DFT results

According to AM05, tetragonal V4SnGe5 (I-4) has a mean atomic volume of 17.9 A^3/atom.